Calculated properties

crystal & space group & system & theory & result \\
\hline
Cu2SiS3 & Fdd2 & I substituting for S (site 3 of 3), 1 in 12 & PBEsol & substitution energy E$_{sub}$ 2.0 eV \\
Rh3Ni4 & - & (001) film, about 12 Å thick ({100} on the underlying cubic axes), with Co for the outermost Rh & PBEsol+SOC & calculated bandgap 0.0 eV \\
SrPt$_2$Zn$_3$ & P6/mmm & point defect O$_\text{i}^{×}$, 36-atom cell & r2SCAN+D3(BJ) & electronic density of states near the Fermi level (within about 0.4 eV) 0.316 states/eV per atom \\
Hf$_2$ZrNb$_2$S$_{10}$ & P3m1 & - & vdW-DF2 & electronic density of states near the Fermi level (within about 0.4 eV) 0.332 states/eV per atom \\
MgSn$_7$O$_8$ & Amm2 & atomically thin sheet, 1 layer & r2SCAN+D3(BJ) & calculated lowest direct band-gap energy E$_{dir}$ 2.998 eV \\
Ru3Ir2Co & P-3m1 & - & SevenNet-l3i5 (machine-learned potential) & elastic modulus C$_{44}$ 72.81 GPa; ν$_{VRH}$ 0.328 \\
Cs$_2$NbSeCl$_5$ & I4mm & (100) surface, 14.6 Å film & HSE06 & calculated lowest direct band-gap energy E$_{dir}$ 2.769 eV \\
Ba$_4$Ag$_2$N & - & (010)-oriented slab, about 12 Å thick (on the ordered crystal's own axes), with Pb for the outermost Ba & PBEsol & WF 2.9 eV \\